Calculated properties

I41/amd TiO2 (anatase) as a freestanding (112) slab 6 cation layers thick, clean film held at -2% biaxial lattice strain | r2SCAN+rVV10 (remark: not checked against measurements; these methods wrongly put other TiO2 phases below rutile) | energy relative to the bulk rutile (P42/mnm) phase without strain 381.8 meV per cation | energy of the equally strained crystal that it was cut from relative to the bulk rutile (P42/mnm) phase without strain 15.8 meV per cation